First-principles data

Crystal  Space group  System  Functional  Binding energy of one added H atom [eV]  Volume that one added H atom takes up [Å³]  Change of the cell's net moment with one H atom added [μB]
titanium molybdenum nitride (TiMoN2)  Imm2  interstitial hydrogen  r2SCAN  -0.81  2.0  0.00
titanium niobium carbide (Ti2Nb2C3)  C2/m  interstitial hydrogen  r2SCAN  0.67  -0.1  0.00